Simulation summary

B1 BaS was studied in r²SCAN+rVV10, where its mean Bader charge (Ba) equals 1.46 e and its mean Bader charge (S) equals -1.46 e.
Ca6Zn5Al intermetallic [Cmmm] was studied in DFT (r2SCAN) (remark: metallic, and in good metals electrons carry most of the heat), where its bulk over shear modulus equals 1.54, its longitudinal sound speed equals 4.54 km/s, its transverse sound speed equals 2.68 km/s, its mean sound speed equals 2.97 km/s, its Debye temperature equals 304 K and its minimum lattice thermal conductivity equals 0.65 W/(m K).
La2Pt8As [Amm2] was studied in DFT (r2SCAN), where its absorption of a small sphere in water (400 to 700 nm) equals 16 μm²/μm³ and its absorption of a small sphere in water (700 to 1350 nm) equals 4.1 μm²/μm³.
Within DFT (r2SCAN), CmSF [P4/nmm] is found to have an electrons per atom (filled shells, F 2p) of 5.5 and a band centre from the valence band top (filled shells, F 2p) of -5.58 eV.
Within DFT (r2SCAN), BaNi2Ga3 intermetallic [Cmcm] is found to have a permittivity at 633 nm (ε1) of 1.9 and a permittivity at 633 nm (ε2) of 16.
Within DFT (r2SCAN), DyAl3 intermetallic [Pm-3m] (remark: 4f levels left out) is found to have a calculated band gap of 0.00 eV.
Within DFT (r2SCAN), Y2GeO5 [Pnma] is found to have an elastic constant (C44) of 105 GPa, an elastic constant (C55) of 68.7 GPa and an elastic constant (C66) of 90.7 GPa.
Within DFT (r2SCAN), the 119Sn Mössbauer spectrum of Ba2InSn2 [C2/m] is found to have a mean isomer shift against CaSnO3 or SnO2 of 2.12 mm/s.
BaAu12 intermetallic [I4/mmm] was studied in DFT (r2SCAN), where its calculated band gap equals 0.00 eV.
Within DFT (r2SCAN), YZnAl4 intermetallic [Cmcm] is found to have a mean Bader basin volume (Y) of 16.5 Å³, a mean Bader basin volume (Zn) of 23.1 Å³ and a mean Bader basin volume (Al) of 17.5 Å³.
Within DFT (r2SCAN), Ag3AuF6 [P21/c] is found to have a distance to the next valence band of 0.03 eV.
Within DFT (r2SCAN), ScHf2Zr intermetallic [Imm2] is found to have a quadrupole coupling size (Hf) of 1403 MHz, a highest NQR line (Hf) of 301 MHz, a field gradient Vzz (Zr) of -3.98 ×10²¹ V/m², a field gradient's asymmetry (Zr) of 0.64, a quadrupole coupling size (Zr) of 16.9 MHz and a highest NQR line (Zr) of 4.76 MHz.
yttrium zinc indium selenide (YZnInSe3) [Cmcm] was studied in r²SCAN+rVV10 shifted to the HSE06 gap, where its calculated onset above band gap equals 0.20 eV, its onset of direct absorption at 10 per μm equals 3.10 eV, its direct absorption at 589 nm equals 0.00 per μm and its efficiency of an ideal solar cell 0.5 μm thick by direct absorption equals 13.6 %.
Within DFT (r2SCAN), PaReAl2 intermetallic [P2_1/m] is found to have a mean Bader charge (Pa) of 1.20 e, a mean Bader charge (Re) of -3.32 e and a mean Bader charge (Al) of 1.06 e.
Within DFT (r2SCAN), Ca3PtSi3 [C2/m] is found to have a mean Bader charge (Ca) of 1.36 e, a mean Bader charge (Pt) of -1.60 e and a mean Bader charge (Si) of -0.82 e.
Within DFT (r2SCAN), CaZrPt2 intermetallic [P4/mmm] is found to have a volume of 20.3 Å³ per atom.